DFT results

Task: estimate the r2SCAN result for Ni2ZrSi2 (I4/mmm).
Answer: field gradient Vzz (Zr) 0.72 ×10²¹ V/m², field gradient's asymmetry (Zr) 0.00, quadrupole coupling size (Zr) 3.08 MHz, highest NQR line (Zr) 0.924 MHz, field gradient Vzz (Ni) 0.44 ×10²¹ V/m² and field gradient's asymmetry (Ni) 0.00